the third intermediate in the aqueous cleavage of the In-O bond of InCl2(H2O)-OIn(OH)2(H2O) (a cluster model of In2O3) by HF2⁻, 3 further explicit waters, etchant at 1 mol/L, a path on which the metal first binds the new group; at this point: with the bond whole and a new group other than water on the metal by ωB97M-V/SMD//B3LYP-D4 => In–O(leaving group) Wiberg bond index 0.19, net atomic charge of the indium centre from intrinsic atomic orbitals 1.36 e, IAO atomic charge on the departing O atom -0.70 e